Calculations on the (110) surface of Ca2Bi2O7 [Imma] with r2SCAN yield a surface energy of 0.86 J/m2.
With r2SCAN, we obtain for rhombohedral Ag3TmCl6(01-12) surface [R-3] a surface energy of 0.18 J/m2.
With r2SCAN, we obtain for rhombohedral SnLa2CaO6(01-12) surface [R-3] a surface energy of 1.23 J/m2.
Calculations on tetragonal SnMg2SiN4(110) surface [I-42m] with r2SCAN (remark: may be polar) yield a surface energy of 2.30 J/m2.
Calculations on triclinic AlCaLiN2(1-10) surface [P-1] with r2SCAN yield a surface energy of 1.48 J/m2.
Calculations on orthorhombic BeCdS2(010) surface [Pna2_1] with r2SCAN+rVV10 yield a surface energy of 0.62 J/m2.
With r2SCAN, we obtain for orthorhombic RhAcSi3(001) surface [Cmmm] a surface energy of 1.10 J/m2.
With r2SCAN, we obtain for hexagonal MgTlLiNaSbSe4(21-30) surface [P6_3mc] (remark: perhaps lowered by a distortion) a surface energy of 0.35 J/m2.
Calculations on cubic Cu4MgSc(210) surface [F-43m] with r2SCAN yield a surface energy of 1.68 J/m2.
Calculations on the (010) surface of BiIn2O3F3 [P21/c] with r2SCAN+rVV10 yield a surface energy of 0.76 J/m2.
With r2SCAN, we obtain for tetragonal Hf2C(110) surface [P4_2/mnm] a surface energy of 2.43 J/m2.
With r2SCAN+rVV10, we obtain for tetragonal AlCdBS4(102) surface [I-4] a surface energy of 0.68 J/m2.
With r2SCAN+rVV10, we obtain for monoclinic TiLi3NaTeSe3(110) surface [P2_1] a surface energy of 0.32 J/m2.
With r2SCAN+U+rVV10, we obtain for the (40-1) surface of Na2Co5O10 [C2/m] a surface energy of 1.08 J/m2.
Calculations on the (111) surface of Cd2TiGeO6 [P21/c] with r2SCAN yield a surface energy of 1.11 J/m2.
With r2SCAN+rVV10, we obtain for the (01-15) surface of Zr15Ag2Hg2Sb [R-3c] a surface energy of 1.98 J/m2.
With r2SCAN, we obtain for half-Heusler FeTaSb(100) surface [F-43m] (non-spin-polarized) a surface energy of 2.57 J/m2.
With r2SCAN, we obtain for cubic Sn4LiSe4S4(210) surface [F-43m] a surface energy of 0.26 J/m2.
With r2SCAN, we obtain for the (112) surface of ScAlSF4 [P4/mmm] a surface energy of 0.83 J/m2.
With r2SCAN+rVV10, we obtain for the (331) surface of Ru9Zn6GeSb8 [Fm-3m] a surface energy of 1.88 J/m2.
Calculations on monoclinic Pd7AgO12(100) surface [P2/m] with r2SCAN yield a surface energy of 1.25 J/m2.
Calculations on tetragonal TiLaN2(102) surface [P4/nmm] with r2SCAN yield a surface energy of 1.25 J/m2.
Calculations on orthorhombic Cu2SiTe3(100) surface [Cmc2_1] with r2SCAN yield a surface energy of 0.25 J/m2.
Calculations on the (210) surface of SrAcAlTiO6 [F-43m] with r2SCAN yield a surface energy of 1.67 J/m2.
Calculations on orthorhombic Pt3Cs2Ge3(010) surface [Cmcm] with r2SCAN (remark: perhaps lowered by a distortion) yield a surface energy of 0.21 J/m2.
With r2SCAN, we obtain for tetragonal NbZn4Li3Se4S4(113) surface [P-4] (remark: perhaps lowered by a distortion) a surface energy of 0.50 J/m2.
With r2SCAN, we obtain for the (100) surface of TlMg3Zn8Te12 [P1] a surface energy of 0.34 J/m2.
With r2SCAN, we obtain for monoclinic Sn3Cu3Ir4Zr4Sc3Sb4(11-2) surface [C2] (remark: may be polar) a surface energy of 1.70 J/m2.
With r2SCAN, we obtain for the (111) surface of La2Pd3Ga2 [Cmcm] a surface energy of 1.14 J/m2.
Calculations on α-Al2BaGe2(101) surface with r2SCAN yield a surface energy of 0.80 J/m2.
Calculations on orthorhombic Ga2PtZr(010) surface [Cmcm] with r2SCAN yield a surface energy of 1.23 J/m2.
With r2SCAN, we obtain for monoclinic TaIrSr2O6(11-2) surface [P2_1/c] a surface energy of 1.61 J/m2.